Simulation summary

compound	space group	functional	frequency of the lowest Γ-point optical mode (negative values denote imaginary frequencies) [1/cm]
ScRu2GeSi	No. 107	SevenNet-0 (machine-learned potential)	83.84
AgZn5	No. 65	HSE06	82.05
Ag7Al	No. 225	SG4	54.49
WPd4	No. 87	SevenNet-l3i5 (machine-learned potential)	116.9